formula  case  theory  remark  net QTAIM charge on the adsorbate [e]  ΔΦ (after minus before adsorption) [eV]  wavenumber of the stiffest harmonic adsorbate mode [cm⁻¹]
CH3CHOH adsorbed on Mo(110) precovered with 2.3 acac per nm²  1.75 nm² cell, acac: acetylacetonate  rev-vdW-DF2  the layer has a lower arrangement that the search missed  -0.54  -0.23  3493
CH$_{2}$CH$_{2}$OH adsorbed on the Rh(111) surface with 1.9 preadsorbed EtCp ligands per nm²  in-plane cell area 1.57 nm²  rev-vdW-DF2  -  -0.18  -0.05  3442
CH$_{2}$OH on Ir(211) with 1.8 preadsorbed CH$_{2}$CHCH$_{2}$ per nm²  in-plane cell area 1.09 nm²  rev-vdW-DF2  -  -0.12  -0.06  3325
chd adsorbed on Ru(0001) precovered with 1.3 PhEt per nm²  1.59 nm² cell, PhEt: ethylbenzene, chd: 1,3-cyclohexadiene  rev-vdW-DF2  -  -0.42  -0.41  3033